Computed values

## amorphous InGaZnO₄ with a low mass density of 5.24 g cm⁻³, O atom (bonded to 3 Ga at 1.87 to 1.94 Å), undefected host, quenched structure no. 7
r²SCAN with semicore states results
remark: such values missed their lab check; a learned potential made the glass
¹⁷O quadrupolar coupling constant C_Q: 4.58 MHz